Crystal, Space group, System, Functional, Density of states within about 0.2 eV of the Fermi energy [states/eV per atom], Total energy per atom referenced to zero strain [meV atom⁻¹], Uniaxial stress σ (positive in tension) [GPa]
GaIn4AsSb4, #160, +0.5% uniaxial strain along [0001], GGA-PBEsol, 0.079, 0.178, 0.364